Simulation summary

Within r2SCAN meta-GGA, CrRh2Sn [Fm-3m] is found to have a cell volume per atom of 15.3 Å³/atom.
PdNi2Al [P4/mmm] was studied in DFT (PBEsol), where its cell volume per atom equals 12.1 Å³/atom.
Within rSCAN, MgBe3Se4 [P-43m] is found to have a hole effective mass (harmonic mean over directions) of 0.453 mₑ.
PtTi4Al5 [P4/m] (+2.4% strain applied along the [001] axis) was studied in DFT (PBEsol), where its calculated energy band gap equals 0.00 eV.
Y3NiCd2 [P-3m1] was studied in MACE-MPA-0 (machine-learned potential), where its heat of formation equals -0.30 eV/atom.
TaW3 [Immm] was studied in r2SCAN meta-GGA, where its longest W bond length in the first coordination shell equals 2.799 Å.
Within PET-OMat-S (machine-learned potential), CoNiCu6 [Cmmm] is found to have a heat of formation of 0.08 eV/atom.
Ba2AgCd4Al3 [P-4m2] was studied in r2SCAN meta-GGA, where its heat of formation equals -0.24 eV/atom.